Computed values

Crystal; Case; Method; Remark; Lowest segregation energy relative to an interstitial site in bulk NiSi₂ (negative = favored) [eV]
interstitial O at the Σ3 (111)[1-10] symmetric tilt grain boundary in fluorite NiSi2; one solute atom per 0.88 nm²; DFT (PBEsol); not checked against measurements; -1.58